## Zr3C2O (C2/m)
r2SCAN results
hyperbolic bandwidth: 0.00 eV
⟨ε2^inter⟩ (800–2500 nm): 27

## Mg3Pd12Bi (P4/mmm)
r2SCAN results
ρλ along the worst axis: 22.8 ×10⁻¹⁶ Ω m²